First-principles data

Crystal  Symmetry  Case  Method  Remark  Result
half-Heusler TmPtSb  -  substitutional nitrogen on the antimony site (N_Sb)  r2SCAN with HSE06 band edges  further charges may be stable; 4f levels left out  double acceptor level (-1/-2) above E_v 0.47 eV; double acceptor level (-1/-2) below E_c 0.14 eV
Zn4Se3S  P-43m  F on S's site  r2SCAN with HSE06 band edges  -  transition level (+1/-1) above E_v 2.10 eV; transition level (+1/-1) below E_c 0.49 eV
Mg6GeO8  Fm-3m  germanium monovacancy (V_Ge)  HSE06  -  transition level (-3/-4) above E_v 3.68 eV; transition level (-3/-4) below E_c 2.51 eV
Hf2ON2  I4/mmm  substitutional niobium on the hafnium site (Nb_Hf)  HSE06  further charges may be stable  donor level (+1/0) above E_v 2.52 eV; donor level (+1/0) below E_c 0.51 eV
mercury zinc selenide HgZnSe2  I-42d  selenium monovacancy (V_Se)  HSE06  -  transition level (+2/0) above E_v 0.75 eV; transition level (+2/0) below E_c 0.25 eV
strontium bismuth vanadium oxide Sr2BiV3O11  P-1  substitutional fluorine on the oxygen site (F_O), crystallographic site 2i, (x, y, z) = (0.08, 0.26, 0.97)  r2SCAN with HSE06 band edges  -  donor level (+1/0) above E_v 2.88 eV; donor level (+1/0) below E_c 1.17 eV
zincblende SiGe  F-43m  substitutional phosphorus on the germanium site complexed with a silicon monovacancy (P_Ge–V_Si), ordered alloy phase  r2SCAN  -  donor level (+1/0) above E_v -0.01 eV; acceptor level (0/-1) above E_v 0.29 eV; double acceptor level (-1/-2) above E_v 0.65 eV
BaAl2O(BO3)2  R32  substitutional nitrogen on the oxygen site (N_O), site (0.03, 0.57, 0.93), multiplicity 18, Wyckoff letter f  HSE06  -  donor level (+1/0) above E_v 0.85 eV; donor level (+1/0) below E_c 5.54 eV; acceptor level (0/-1) above E_v 3.10 eV; acceptor level (0/-1) below E_c 3.29 eV
BN  F-43m  substitutional magnesium on the boron site complexed with substitutional silicon on the boron site (Mg_B–Si_B)  HSE06  -  donor level (+1/0) above E_v 0.15 eV; donor level (+1/0) below E_c 5.64 eV
double perovskite Ba2YSbO6  -  substitutional nitrogen on the oxygen site (N_O)  DD-RSH-CAM  -  donor level (+1/0) above E_v 2.37 eV; donor level (+1/0) below E_c 4.78 eV; acceptor level (0/-1) above E_v 3.34 eV; acceptor level (0/-1) below E_c 3.81 eV
GaAlO3  R32  Al vacancy  HSE06  -  triple acceptor level (-2/-3) above E_v 2.02 eV; triple acceptor level (-2/-3) below E_c 4.01 eV
La2O2Te  I4/mmm  N on Te's site  r2SCAN with HSE06 band edges  -  transition level (+1/-1) above E_v 1.71 eV; transition level (+1/-1) below E_c 1.07 eV